DFT results

r2SCAN meta-GGA run on tetragonal Ag2 Cu1 [P4/nmm] finished: calculated E_gap = 0.00 eV
HSE06 hybrid DFT run on monoclinic Fe4 Pd2 Pt3 [C2/m], (100) face, t_film = 8.0 Å (remark: doubtful) finished: spin polarisation of the electronic states near the Fermi level = -32.05 %
HSE06 hybrid DFT run on rhombohedral Rh3 Sn4 [R-3m] finished: calculated E_gap = 0.00 eV
DFT (PBEsol) run on tetragonal Ge2 Ir2 Nd1 [P4/nmm], (100) face, t_film = 4.2 Å finished: electronic DOS in a window of about ±0.2 eV centered on the Fermi energy = 1.233 states/eV per atom, spin polarisation of the electronic states near the Fermi level = 60.67 %, largest local magnetic moment (spin contribution) = 3.065 Bohr magnetons
r2SCAN meta-GGA run on Mg1 Pd2 Sc3, (110)-oriented film, approx. thickness 12 Å, Zn instead of the outermost Mg finished: electronic DOS in a window of about ±0.2 eV centered on the Fermi energy = 0.791 states/eV per atom
r²SCAN+SOC run on monoclinic Ag1 Zn4 [C2/m], (001) face, t_film = 5.5 Å (remark: doubtful) finished: electronic DOS in a window of about ±0.2 eV centered on the Fermi energy = 0.327 states/eV per atom
r2SCAN meta-GGA run on L10 AuCu [P4/mmm], manganese-for-copper substitution, 1/16 substitution finished: unit-cell parameter a = 2.893 angstrom, c-axis length = 3.497 angstrom, mean distance between the dopant and its 12 nearest neighbours = 2.778 angstrom, change in average atomic volume = 0.792 %
HISS run on monoclinic calcium metavanadate (CaV₂O₆) [C2/m], chromium-for-vanadium substitution, x_Cr = 8.33% (remark: doubtful) finished: calculated widest gap in the density of states around E_F = 4.211 eV